DFT results

crystal, case, theory, remark, nuclear quadrupole coupling constant C_Q of ⁷¹Ga [MHz]
reduced-density amorphous InGaZnO₄ (ρ = 5.53 g cm⁻³), "Ga atom (bonded to 4 O; 4.00 Å from the defect) at an O vacancy holding one H (charge +1; as H on metal; the missing O was bonded to 1 Ga and 2 Zn; nearest metals Ga at 1.7 Å, Zn at 2.0 Å, Ga at 3.0 Å, Zn at 3.1 Å and Ga at 3.7 Å)", LAK on r2SCAN geometries, such values missed their lab check; a learned potential made the glass, 31.7